Calculated properties

formula	space group	system	functional	wire-grid polarizer extinction ratio at 193 nm [dB]	transmission of the wire grid at 193 nm [%]
manganese titanate-I	-	-	Meep, on r2SCAN+U with the gap of HSE06	34.7	26
hematite (ferric oxide)	-	gap: G0W0, wavelength: 193, period: 100, width: 30, height: 150	Meep, on r2SCAN with the gap of VASP's G0W0@r2SCAN	20.0	27
Sb$_4$O$_5$Cl$_2$	No. 14	-	Meep, on r2SCAN+rVV10 with the gap of HSE06	34.0	26
Cu$_2$MnTe$_2$	No. 166	-	Meep, on r2SCAN with the gap of HSE06	26.3	30
In$_4$GaN$_5$	No. 36	-	Meep, on r2SCAN with the gap of HSE06	43.6	27
NaBiO$_2$	No. 15	-	Meep, on r2SCAN+rVV10 with the gap of HSE06	31.6	27
Mg$_3$Se$_4$	No. 164	-	Meep, on r2SCAN+rVV10 with the gap of HSE06	33.0	22
TaSbO$_4$	No. 33	gap: G0W0, wavelength: 193, period: 100, width: 30, height: 150	Meep, on r2SCAN+rVV10 with the gap of G0W0@r2SCAN	36.7	20
chalcopyrite silver indium sulfide	No. 122	-	Meep, on r2SCAN+rVV10 with the gap of HSE06	36.8	24
Pt$_6$GaAl	No. 225	-	Meep, on r2SCAN	23.7	28
Ag2ZnI4	I-4	-	Meep, on r2SCAN+rVV10 with the gap of HSE06	37.7	25
BiScCl$_6$	No. 163	-	Meep, on r2SCAN with the gap of HSE06	39.2	29